First-principles data

| Compound | Symmetry | Method | Nearest neighbours (Zn–S) [Å] | Nearest neighbours (Sn–S) [Å] | Nearest neighbours (Ba–S) [Å] |
|---|---|---|---|---|---|
| Ba2ZnSnS5 | Cmc21, orthorhombic | r2SCAN+rVV10 | 2.25 | 2.47 | 3.06 |